Y6AsP2Se3 (C2/m, #12); DFT (r2SCAN); Drude plasma frequency: 3.94 eV; root-mean-square Fermi velocity: 6.54 ×10⁵ m/s; ρ0 × λ: 21.8 ×10⁻¹⁶ Ω m²; lowest plasma frequency ωp: 3.35 eV; largest principal value of ωp: 4.23 eV; ρ × λ (best axis): 19.4 ×10⁻¹⁶ Ω m²
Ti4Ni2P3 (Amm2); DFT (r2SCAN); Drude plasma frequency: 2.08 eV; root-mean-square Fermi velocity: 1.97 ×10⁵ m/s; ρ0 × λ: 23.6 ×10⁻¹⁶ Ω m²; lowest plasma frequency ωp: 1.62 eV; largest principal value of ωp: 2.45 eV; ρ × λ (best axis): 18.9 ×10⁻¹⁶ Ω m²
Ni3IrGe4 (Pm); DFT (r2SCAN); Drude plasma frequency: 3.63 eV; root-mean-square Fermi velocity: 5.07 ×10⁵ m/s; ρ0 × λ: 20.0 ×10⁻¹⁶ Ω m²; lowest plasma frequency ωp: 2.72 eV; largest principal value of ωp: 4.13 eV; ρ × λ (best axis): 16.0 ×10⁻¹⁶ Ω m²
Ti4TaIr5 (P4/mmm, #123); DFT (r2SCAN); Drude plasma frequency: 5.02 eV; root-mean-square Fermi velocity: 4.32 ×10⁵ m/s; ρ0 × λ: 9.60 ×10⁻¹⁶ Ω m²; lowest plasma frequency ωp: 4.53 eV; largest principal value of ωp: 5.24 eV; ρ × λ (best axis): 8.50 ×10⁻¹⁶ Ω m²
Zr2SiAsTe2 (P-4m2, #115); r2SCAN+rVV10; Drude plasma frequency: 3.91 eV; root-mean-square Fermi velocity: 7.77 ×10⁵ m/s; ρ0 × λ: 25.3 ×10⁻¹⁶ Ω m²; lowest plasma frequency ωp: 1.23 eV; largest principal value of ωp: 4.71 eV; ρ × λ (best axis): 17.5 ×10⁻¹⁶ Ω m²
Ag2Au9Ga (P4/mmm, #123); DFT (r2SCAN); Drude plasma frequency: 7.02 eV; root-mean-square Fermi velocity: 10.5 ×10⁵ m/s; ρ0 × λ: 10.8 ×10⁻¹⁶ Ω m²; lowest plasma frequency ωp: 6.90 eV; largest principal value of ωp: 7.08 eV; ρ × λ (best axis): 10.5 ×10⁻¹⁶ Ω m²
FeNi (C2/m, #12); DFT (r2SCAN); Drude plasma frequency: 6.45 eV; root-mean-square Fermi velocity: 4.84 ×10⁵ m/s; ρ0 × λ: 7.80 ×10⁻¹⁶ Ω m²; lowest plasma frequency ωp: 5.86 eV; largest principal value of ωp: 7.16 eV; ρ × λ (best axis): 5.56 ×10⁻¹⁶ Ω m²
YNiSn3 (I4mm, #107); DFT (r2SCAN); Drude plasma frequency: 3.84 eV; root-mean-square Fermi velocity: 5.76 ×10⁵ m/s; ρ0 × λ: 21.7 ×10⁻¹⁶ Ω m²; lowest plasma frequency ωp: 2.63 eV; largest principal value of ωp: 4.32 eV; ρ × λ (best axis): 17.3 ×10⁻¹⁶ Ω m²
Pr5Ge3C (P6_3/mcm, #193); DFT (r2SCAN); Drude plasma frequency: 1.57 eV; root-mean-square Fermi velocity: 1.55 ×10⁵ m/s; ρ0 × λ: 34.9 ×10⁻¹⁶ Ω m²; lowest plasma frequency ωp: 0.96 eV; largest principal value of ωp: 2.35 eV; ρ × λ (best axis): 15.9 ×10⁻¹⁶ Ω m²
Sr2Zn3In6 (P-62m, #189); DFT (r2SCAN); Drude plasma frequency: 3.31 eV; root-mean-square Fermi velocity: 6.08 ×10⁵ m/s; ρ0 × λ: 29.5 ×10⁻¹⁶ Ω m²; lowest plasma frequency ωp: 2.80 eV; largest principal value of ωp: 4.14 eV; ρ × λ (best axis): 17.7 ×10⁻¹⁶ Ω m²
YPt7Sn2Ge2 (I4/mmm); DFT (r2SCAN); Drude plasma frequency: 4.34 eV; root-mean-square Fermi velocity: 6.90 ×10⁵ m/s; ρ0 × λ: 19.3 ×10⁻¹⁶ Ω m²; lowest plasma frequency ωp: 2.80 eV; largest principal value of ωp: 4.93 eV; ρ × λ (best axis): 15.1 ×10⁻¹⁶ Ω m²
Ag4MnSe4 (I-42m); DFT (r2SCAN); Drude plasma frequency: 1.13 eV; root-mean-square Fermi velocity: 2.41 ×10⁵ m/s; ρ0 × λ: 98.7 ×10⁻¹⁶ Ω m²; current spin polarisation P: 61 %
Lu3Cu4Si4 (Immm, #71); DFT (r2SCAN); Drude plasma frequency: 3.35 eV; root-mean-square Fermi velocity: 5.94 ×10⁵ m/s; ρ0 × λ: 28.3 ×10⁻¹⁶ Ω m²; lowest plasma frequency ωp: 2.55 eV; largest principal value of ωp: 4.16 eV; ρ × λ (best axis): 20.2 ×10⁻¹⁶ Ω m²
Mg5PdIn6 (Immm, #71); DFT (r2SCAN); Drude plasma frequency: 7.32 eV; root-mean-square Fermi velocity: 11.2 ×10⁵ m/s; ρ0 × λ: 10.8 ×10⁻¹⁶ Ω m²; lowest plasma frequency ωp: 7.07 eV; largest principal value of ωp: 7.79 eV; ρ × λ (best axis): 9.94 ×10⁻¹⁶ Ω m²
Cr2MnAuN (Pmm2, #25); DFT (r2SCAN); Drude plasma frequency: 3.02 eV; root-mean-square Fermi velocity: 4.24 ×10⁵ m/s; ρ0 × λ: 23.7 ×10⁻¹⁶ Ω m²; lowest plasma frequency ωp: 2.41 eV; largest principal value of ωp: 3.49 eV; ρ × λ (best axis): 19.4 ×10⁻¹⁶ Ω m²
Sc2NbZn6 (P6/mmm, #191); DFT (r2SCAN); Drude plasma frequency: 3.98 eV; root-mean-square Fermi velocity: 4.40 ×10⁵ m/s; ρ0 × λ: 14.2 ×10⁻¹⁶ Ω m²; lowest plasma frequency ωp: 3.39 eV; largest principal value of ωp: 4.96 eV; ρ × λ (best axis): 8.27 ×10⁻¹⁶ Ω m²